First-principles data

Within r²SCAN+rVV10, monoclinic NaLi3CdGe2TeSe6 in Cc is found to have a ρ of 4.13 g/cm³, an energy relative to the most stable decomposition products of 21 meV per atom and an atomization energy per atom of 3.27 eV atom⁻¹.
Interstitial C in ScNi4Si in Cccm was studied in r2SCAN meta-GGA, where its binding energy of a single interstitial C atom equals -1.15 eV, its change in cell volume induced by one extra carbon atom equals 1.1 Å3 and its change in total magnetization of the cell upon insertion of one C atom equals 0.00 μ_B.
Within r2SCAN meta-GGA, monoclinic LiInSi2N4 in Pc is found to have a net magnetic moment μ of 0.0 μB/atom.
tetragonal Si13Se2 in P-4m2 was studied in r²SCAN+rVV10, where its modulus of elasticity in shear equals 35 GPa and its Young's modulus of elasticity equals 87 GPa.
rhombohedral Sc2WAl3 in R-3m was studied in r2SCAN meta-GGA, where its heat of formation equals -0.4 eV atom⁻¹.
Within r2SCAN meta-GGA, Cs2SnTe3 in P-1 is found to have a net magnetic moment μ of 0.0 μB/atom.
Within r2SCAN meta-GGA, the (100) surface of orthorhombic PbSi2O5 in Pnma is found to have a γ_surf of 0.3 J/m^2.
The (110) surface of TlScW2O8 in C2/c was studied in r2SCAN meta-GGA, where its ionization potential (IP) equals 7.6 eV.
Within DFT (PBEsol), FeCoGa6 in Cmmm is found to have a net magnetic moment μ of 0.1 μB/atom.
The (103) surface of orthorhombic YScSe3 in Fddd was studied in r²SCAN+rVV10, where its γ_surf equals 0.6 J/m^2.
cubic CaLaNi4 in F-43m was studied in r2SCAN meta-GGA, where its energy relative to the most stable decomposition products equals 12 meV per atom and its DOS at the Fermi level equals 0.95 per eV per atom.
Within HSE06 hybrid DFT, triclinic Ba3In6Al6Si6O32F2 in P-1 is found to have a calculated energy gap of 3.9 eV.